When SrLaMgRuO6 (space group Pc) is calculated with HSE06 (remark: without spin-orbit coupling), the valence-band Nv*K* at the HSE06 level is 1.8, the hole mass mh along the lowest-mass direction with the HSE06 hybrid functional is 2.28 m₀, the smallest HSE06-calculated vertical energy distance from the hole band to the next band near the VB edge is 0.11 eV, the assured p-type complexity factor at the HSE06 level is 1.7 and the assured hole density-of-states effective mass (HSE06) is 4.20 m₀. When BeRb4P2 (space group R-3m) is calculated with HSE06, the valence-band Nv*K* at the HSE06 level is 2.9, the hole mass mh along the lowest-mass direction with the HSE06 hybrid functional is 2.28 m₀, the largest principal hole effective mass (HSE06) is 3.37 m₀, the smallest HSE06-calculated vertical energy distance from the hole band to the next band near the VB edge is 0.18 eV, the assured p-type complexity factor at the HSE06 level is 2.9 and the assured hole density-of-states effective mass (HSE06) is 5.19 m₀.